First-principles data

crystal & symmetry & system & functional & remark & result \\
\hline
cubic RuAl & Pm-3m, No. 221 & atomic site-swapping disorder, long-range order parameter 0.91, where 1 is ordered and 0 random & DFT (PBEsol) & - & RMS atomic displacement from lattice sites 0.08 Å; largest principal strain against the perfect crystal at equal volume (in any cell, uncertain by up to 2 points) 0.3 % \\
an adlayer of atomic H on Si-terminated HfSi(210) (axes b < c < a) & - & 1.07 nm² cell & rev-vdW-DF2 & not checked against measurements; lies above a mixture of thinner and denser layers in rev-vdW-DF2 & average formation energy per adsorbate at a coverage of 9.4 nm⁻², relative to gas-phase H2 -0.16 eV \\
a-Ga-Zn-O (Ga:Zn = 2:1) containing an H_i defect & - & 168-atom sample no. 4 & HSE06 + transition-state theory with r2SCAN prefactors & a learned potential made the glass; the activation energy is too high, to judge by measurements & log10 D (cm²/s) at 100 °C, E_F at the CBM, with trapping in charge state -1 -19.6; log10 D (cm²/s) at 200 °C, E_F at the CBM, with trapping in charge state -1 -15.4; log10 D (cm²/s) at 300 °C, E_F at the CBM, with trapping in charge state -1 -12.8; log10 D (cm²/s) at 400 °C, E_F at the CBM, with trapping in charge state -1 -11.0 \\
β-Si3N4(0001) with 6.0 surface NH2 and 6.0 surface NH species per square nanometre & - & reaction N-InMe2* + NH3 + NH3 → N-InMe(NH2)* + CH4 + NH3 (co-reactant's ligand exchange; following N-H* + InMe3 → N-InMe2* + CH4; the grafted In is bonded to one N and two NH2 of the surface), 1.50 nm² cell & HSE06-D3(BJ)//r2SCAN+rVV10 & not checked against measurements & binding energy of both co-adsorbed molecules before reaction, negative if bound -0.80 eV; E_rxn (separated products vs. separated reactants) -0.49 eV; energy of reaction from isolated reactants to isolated products, at the best site identified -0.63 eV; energy of the adsorbed products relative to the separated reactants, before desorption -1.18 eV; E_des (both gaseous products together) 0.68 eV \\
In-Ga-Zn oxide (amorphous, 5:1:6 metal atomic ratio) & - & In atom (bonded to 6 O at 2.13 to 2.36 Å), defect-free, quenched sample 4 & HSE06 on r2SCAN geometries & such values missed their lab check, which had only other elements; a learned potential made the glass & ¹¹⁵In NMR quadrupolar coupling parameter C_Q 225 MHz \\
one added water molecule (whole or as two hydroxyls) in amorphous In-Ga oxide (In:Ga = 1:1) & - & at a site beside a void where it rests at charge 0 as two hydroxyls, with O bonded to In at 2.12 Å, In at 2.17 Å, and O bonded to Ga at 1.99 Å, Ga at 2.09 Å, In at 2.27 Å & DFT (r2SCAN) & a learned potential made the glass; not checked against measurements, and a related check on crystals missed; one site in one model; includes a lasting rearrangement of the glass & total energy of the two-hydroxyl configuration minus that of the molecular configuration -0.16 eV \\
tetragonal BaMg4Si3 & P4/mmm, No. 123 & r2SCAN structure & LAK + Boltzmann transport with a constant mean free path & not checked against measurements; its Fermi surface is small, so slight doping could change this greatly & [ρ(B) − ρ(0)]/ρ(0) (orbital, B ⊥ J, mean of three axes, Bλ = 100 T nm) 3.4 %; [ρ(B) − ρ(0)]/ρ(0) (orbital, B ⊥ J, mean of three axes, Bλ = 1000 T nm) 110 %; longitudinal orbital magnetoresistance Δρ/ρ at Bℓ = 100 T nm, averaged over three axes 0.28 %; longitudinal orbital magnetoresistance Δρ/ρ at Bℓ = 1000 T nm, averaged over three axes 1.9 % \\
Be-doped tetragonal (P42/nmc) ZrO2 with Be on 3.12% of cation sites and compensating vacancies on 1.56% of O sites & - & stress-free, one quasi-random Zr31BeO63 cell & r2SCAN+rVV10 & the cell is held, and may deform if free & effective polar phonon frequency 210 cm^-1 \\